DFT results

Task: estimate the r2SCAN result for ScZr14Nb (Amm2).
Answer: Sc-3d N(E_F) per eV per Sc atom 0.77, Zr-4d N(E_F) per eV per Zr atom 1.03 and Nb-4d N(E_F) per eV per Nb atom 0.88

Task: estimate the r2SCAN+rVV10 result for SrCaLa2Te4 (P2/m).
Answer: Sr-4d N(E_F) per eV per Sr atom 0.33, Ca-3d N(E_F) per eV per Ca atom 0.26, La-5d N(E_F) per eV per La atom 1.16, La-4f N(E_F) per eV per La atom 0.17, Te-5s N(E_F) per eV per Te atom 0.003 and Te-5p N(E_F) per eV per Te atom 0.066

Q: What does r2SCAN+rVV10 give for Rb3U3TiS8 (R-3m)?
A: The U-6d N(E_F) per eV per U atom is 0.25, the U-5f N(E_F) per eV per U atom is 0.60, the Ti-3d N(E_F) per eV per Ti atom is 1.11 and the S-3p N(E_F) per eV per S atom is 0.052.

Q: What does r2SCAN give for YScAu6 (Pmm2)?
A: The Y-4d N(E_F) per eV per Y atom is 0.54, the Sc-3d N(E_F) per eV per Sc atom is 0.77 and the Au-5d N(E_F) per eV per Au atom is 0.059.

Q: What does r2SCAN give for Ba2Pt3AgSi4 (P-4m2)?
A: The Ba-5d N(E_F) per eV per Ba atom is 0.52, the Pt-5d N(E_F) per eV per Pt atom is 0.29, the Ag-4d N(E_F) per eV per Ag atom is 0.12 and the Si-3p N(E_F) per eV per Si atom is 0.58.

Task: estimate the r2SCAN+rVV10 result for Sr2AgAs (Amm2).
Answer: Sr-4d N(E_F) per eV per Sr atom 0.082, Ag-4d N(E_F) per eV per Ag atom 0.005, As-4s N(E_F) per eV per As atom 0.001 and As-4p N(E_F) per eV per As atom 0.064

Q: What does r2SCAN give for Ti5ZnIn2 (I4/mmm)?
A: The Ti-3d N(E_F) per eV per Ti atom is 1.19, the Zn-3d N(E_F) per eV per Zn atom is 0.030, the In-5s N(E_F) per eV per In atom is 0.034 and the In-5p N(E_F) per eV per In atom is 0.27.

Q: What does r2SCAN give for LaRhGa4 (Pmma)?
A: The La-5d N(E_F) per eV per La atom is 0.38, the La-4f N(E_F) per eV per La atom is 0.085, the Rh-4d N(E_F) per eV per Rh atom is 0.23, the Ga-4s N(E_F) per eV per Ga atom is 0.075 and the Ga-4p N(E_F) per eV per Ga atom is 0.13.

Task: estimate the r2SCAN result for YMn6Ge6 (P6/mmm).
Answer: Y-4d N(E_F) per eV per Y atom 0.25, Mn-3d N(E_F) per eV per Mn atom 0.38, Ge-4s N(E_F) per eV per Ge atom 0.008 and Ge-4p N(E_F) per eV per Ge atom 0.099

Task: estimate the r2SCAN result for V2RuRh (C2/m).
Answer: V-3d N(E_F) per eV per V atom 0.54, Ru-4d N(E_F) per eV per Ru atom 0.24 and Rh-4d N(E_F) per eV per Rh atom 0.19

Task: estimate the r2SCAN result for Au5InSb (P4/mmm).
Answer: Au-5d N(E_F) per eV per Au atom 0.095, In-5s N(E_F) per eV per In atom 0.14, In-5p N(E_F) per eV per In atom 0.34, Sb-5s N(E_F) per eV per Sb atom 0.042 and Sb-5p N(E_F) per eV per Sb atom 0.58

Task: estimate the r2SCAN result for Pd14AgSn (P4/mmm).
Answer: Pd-4d N(E_F) per eV per Pd atom 1.32, Ag-4d N(E_F) per eV per Ag atom 0.086, Sn-5s N(E_F) per eV per Sn atom 0.11 and Sn-5p N(E_F) per eV per Sn atom 0.22